DFT results

| Crystal | Space group | Case | Theory | Result |
|---|---|---|---|---|
| InScAl2O6 | P21/c | (001) face, 10.3 Å slab | SevenNet-l3i5 (machine-learned potential) | surface formation energy 0.98 J m⁻² |
| Zn2Ti3O8 | R-3m | - | r²SCAN | mean atomic volume 11.2 Å³/atom |
| IGZO | R3m | Ga-site Hg, 1 of 4 replaced | PBE0 | calculated energy gap between occupied and unoccupied states 1.722 eV; maximum site-projected spin moment 0.284 μB |
| InGa3Se4 | P3m1 | neutral Ga vacancy (site 2 of 3), 32-atom cell, from the pure elements | PBE+D3(BJ) | defect formation energy 2.34 eV |